formula	space group	case	functional	result
Ni4InSn2Sb	Pmm2	-	PBEsol+DMFT	largest lasting moment of a d shell in the paramagnet 0.062 μB; largest instantaneous moment of a d shell 0.966 μB; mass enhancement of the quasiparticles 1.243
FeCoIn	I4mm	-	PBEsol+DMFT	largest lasting moment of a d shell in the paramagnet 2.181 μB; largest instantaneous moment of a d shell 2.506 μB
PrRhNiGeSb	P4/nmm	-	PBEsol+DMFT	largest lasting moment of a d shell in the paramagnet 0.084 μB; largest instantaneous moment of a d shell 1.175 μB; mass enhancement of the quasiparticles 1.118
CrPd2Ag6	C2/m	-	PBEsol+DMFT	largest lasting moment of a d shell in the paramagnet 4.495 μB; largest instantaneous moment of a d shell 4.555 μB
Hf3Zr3FeSb2	P-62m	-	PBEsol+DMFT	largest lasting moment of a d shell in the paramagnet 0.407 μB; largest instantaneous moment of a d shell 1.789 μB; mass enhancement of the quasiparticles 1.132
Fe4IrCoSi2	P-4m2	-	PBEsol+DMFT	largest lasting moment of a d shell in the paramagnet 2.461 μB; largest instantaneous moment of a d shell 2.691 μB
TiV2Ta3Ge3	Amm2	-	PBEsol+DMFT	largest lasting moment of a d shell in the paramagnet 0.645 μB; largest instantaneous moment of a d shell 1.948 μB; mass enhancement of the quasiparticles 1.391
HfTiAu2	C2/m	-	PBEsol+DMFT	largest lasting moment of a d shell in the paramagnet 0.921 μB; largest instantaneous moment of a d shell 1.825 μB; mass enhancement of the quasiparticles 1.815
Ca2MnI6	P-31m	1 GPa	PBEsol+DMFT	largest lasting moment of a d shell in the paramagnet 4.865 μB; largest instantaneous moment of a d shell 4.879 μB
LaCoAs2	P4/nmm	in the unit cell of LaCoSb2	PBEsol+DMFT	largest lasting moment of a d shell in the paramagnet 0.674 μB; largest instantaneous moment of a d shell 1.548 μB; mass enhancement of the quasiparticles 1.963
SrMnNiGe2	F222	F222 configuration	PBEsol+DMFT	largest lasting moment of a d shell in the paramagnet 3.277 μB; largest instantaneous moment of a d shell 3.483 μB
MnIrPt6	I4/mmm	biaxial ε_∥ = +1.2%, (001) plane	PBEsol+DMFT	largest lasting moment of a d shell in the paramagnet 4.290 μB; largest instantaneous moment of a d shell 4.361 μB
CrRuIrGa	R3m	-	PBEsol+DMFT	largest lasting moment of a d shell in the paramagnet 2.473 μB; largest instantaneous moment of a d shell 2.892 μB
MgCrBr6	R-3	-	PBEsol+DMFT	largest lasting moment of a d shell in the paramagnet 2.755 μB; largest instantaneous moment of a d shell 3.089 μB
MnPtSn	F-43m	in the unit cell of UPtSn	PBEsol+DMFT	largest lasting moment of a d shell in the paramagnet 4.163 μB; largest instantaneous moment of a d shell 4.231 μB
Cu2CrSe4	I-42m	-	PBEsol+DMFT	largest lasting moment of a d shell in the paramagnet 0.118 μB; largest instantaneous moment of a d shell 1.916 μB
CrV3C2N2	P-6m2	-	PBEsol+DMFT	largest lasting moment of a d shell in the paramagnet 0.341 μB; largest instantaneous moment of a d shell 1.929 μB; mass enhancement of the quasiparticles 1.390
ZrMn2Al5	I4/mmm	-	PBEsol+DMFT	largest lasting moment of a d shell in the paramagnet 2.499 μB; largest instantaneous moment of a d shell 2.922 μB
Pb3TaTi2O9	P-3m1	on the lattice of Ba3TaTi2O9	PBEsol+DMFT	largest lasting moment of a d shell in the paramagnet 0.223 μB; largest instantaneous moment of a d shell 1.246 μB; mass enhancement of the quasiparticles 1.366
LaCoSnN	P4/nmm	-	PBEsol+DMFT	largest lasting moment of a d shell in the paramagnet 0.515 μB; largest instantaneous moment of a d shell 1.455 μB; mass enhancement of the quasiparticles 1.759
ordered Nb0.8Ta0.2C	I4/m	-	PBEsol+DMFT	largest lasting moment of a d shell in the paramagnet 0.000 μB; largest instantaneous moment of a d shell 1.653 μB; mass enhancement of the quasiparticles 1.046
NbPt5Zn2	I4/mmm	-	PBEsol+DMFT	largest lasting moment of a d shell in the paramagnet 0.084 μB; largest instantaneous moment of a d shell 1.707 μB; mass enhancement of the quasiparticles 1.036
Fe3PtSi4	R3	-	PBEsol+DMFT	largest lasting moment of a d shell in the paramagnet 0.499 μB; largest instantaneous moment of a d shell 1.651 μB; mass enhancement of the quasiparticles 1.785
Ti2SnN	P63/mmc	-	PBEsol+DMFT	largest lasting moment of a d shell in the paramagnet 0.171 μB; largest instantaneous moment of a d shell 1.574 μB; mass enhancement of the quasiparticles 1.219
Fe2Pd3Ni	C2/m	-	PBEsol+DMFT	largest lasting moment of a d shell in the paramagnet 2.822 μB; largest instantaneous moment of a d shell 2.958 μB
CaWMnP2	I-4m2	uniaxial [100] strain of +1%	PBEsol+DMFT	largest lasting moment of a d shell in the paramagnet 2.216 μB; largest instantaneous moment of a d shell 2.707 μB
Au4NiGa	Cmmm	-	PBEsol+DMFT	largest lasting moment of a d shell in the paramagnet 0.152 μB; largest instantaneous moment of a d shell 0.985 μB; mass enhancement of the quasiparticles 1.339
CaMn2N3	Cmcm	-	PBEsol+DMFT	largest lasting moment of a d shell in the paramagnet 0.486 μB; largest instantaneous moment of a d shell 1.974 μB; mass enhancement of the quasiparticles 1.539
FeCo2Sn	P4/mmm	biaxial ε_∥ = +1.6%, (001) plane	PBEsol+DMFT	largest lasting moment of a d shell in the paramagnet 2.574 μB; largest instantaneous moment of a d shell 2.759 μB
InMgTiCl6	P312	on the lattice of InCdTiCl6	PBEsol+DMFT	largest lasting moment of a d shell in the paramagnet 0.999 μB; largest instantaneous moment of a d shell 1.386 μB
YV2Al4	I4/mmm	-	PBEsol+DMFT	largest lasting moment of a d shell in the paramagnet 0.383 μB; largest instantaneous moment of a d shell 1.982 μB; mass enhancement of the quasiparticles 1.332
Co5PdAl6	Cmmm	uniaxial [010] strain of +1%	PBEsol+DMFT	largest lasting moment of a d shell in the paramagnet 0.294 μB; largest instantaneous moment of a d shell 1.343 μB; mass enhancement of the quasiparticles 1.524